First-principles data

rev-vdW-DF2 on r2SCAN+rVV10 geometries predicts that one Br atom on free-standing graphene with a divacancy whose 4 rim atoms each carry one H (remark: barely checked against measurements) has an energy required to remove the atom from its most stable site to the free-atom state of 1.08 eV, an E(adsorbed) − E(sheet) − ½E(Br2), deepest site of 0.16 eV and a deepest-site energy with respect to the adsorbed atom on the undefected layer of -0.22 eV.

PBEsol on rescaled r2SCAN geometries predicts that the Cu-S pair (Cu on Mo's site and S on Mo's site) in Mo in Im-3m (108-site supercell, 3.06 Å apart, on lattice sites 3.15 Å apart, sharing 4 host neighbours) (remark: the same calculation in r2SCAN missed its lab check on indium's pairs in Cu and Ag) has a binding energy (positive for attraction) of 0.278 eV.

rev-vdW-DF2 on r2SCAN+rVV10 geometries gives one Ga atom on free-standing single-layer 1H-MoS2 with a lone substitutional Re on one Mo position (remark: the same calculation in r2SCAN+rVV10 missed its lab check) a −ΔE_ads at the most stable site, relative to the free atom of 1.65 eV, an energy of the transition state for crossing the sheet, with the free atom as zero of 2.63 eV, an energy change from an adatom on the pristine sheet to the most stable site of -0.34 eV and a transition-state energy of through-layer migration, adatom on the pristine layer as reference of 3.94 eV.

PBEsol on rescaled r2SCAN geometries predicts that the Ti-O pair (Ti on Ru's site and interstitial O) in Ru in P63/mmc (96-site supercell, 1.86 Å apart, sharing no host neighbours, O beside 3 Ru) (remark: not checked against measurements) has a binding energy (positive for attraction) of 1.023 eV.

HSE06+rVV10 on r2SCAN+rVV10 geometries gives one Ga atom on a free-standing 1H-WSe2 monolayer with an Se tetravacancy, two adjacent sites vacant in both the top and bottom faces (remark: the same calculation in r2SCAN+rVV10 missed its lab check) a −ΔE_ads at the most stable site, relative to the free atom of 2.99 eV, an energy of the transition state for crossing the sheet, with the free atom as zero of -2.26 eV, an energy change from an adatom on the pristine sheet to the most stable site of -2.06 eV and a transition-state energy of through-layer migration, adatom on the pristine layer as reference of -1.33 eV.

rev-vdW-DF2 on r2SCAN+rVV10 geometries predicts that one Re atom on free-standing monolayer 1T-ZrS2 with one S vacancy in the upper face (remark: the same calculation in r2SCAN+rVV10 missed its lab check) has a −ΔE_ads at the most stable site, relative to the free atom of 5.29 eV, an energy of the transition state for crossing the sheet, with the free atom as zero of -3.40 eV, an energy change from an adatom on the pristine sheet to the most stable site of -0.50 eV and a transition-state energy of through-layer migration, adatom on the pristine layer as reference of 1.38 eV.

HSE06-D3(BJ) on r2SCAN+rVV10 geometries gives one Se atom on free-standing monolayer h-BN with a four-atom hole (one N and its three neighbours) (remark: barely checked against measurements) an energy required to remove the atom from its most stable site to the free-atom state of 6.06 eV.

RPBE on r2SCAN+rVV10 geometries predicts that one Ca atom on free-standing monolayer 1H-MoS2 with Re in place of one Mo (remark: the same calculation in r2SCAN+rVV10 missed its lab check) has a −ΔE_ads at the most stable site, relative to the free atom of 1.08 eV, an energy of the transition state for crossing the sheet, with the free atom as zero of 4.87 eV, an energy change from an adatom on the pristine sheet to the most stable site of -0.33 eV and a transition-state energy of through-layer migration, adatom on the pristine layer as reference of 5.62 eV.